With HSE06, we obtain for platinum replacing gallium (Pt_Ga) in gallium nitride (GaN) (charge 0, spin 3/2, about C3v symmetry, nucleus: Ga with 4 N at 1.95 to 1.96 Å, 5.17 Å from the atom with the most spin) (remark: the isotropic part lacks core polarization) an isotropic hf interaction constant a of ⁶⁹Ga of -1.91 MHz and a b(⁶⁹Ga) (axial hf term, A∥ = a + 2b) of 0.15 MHz.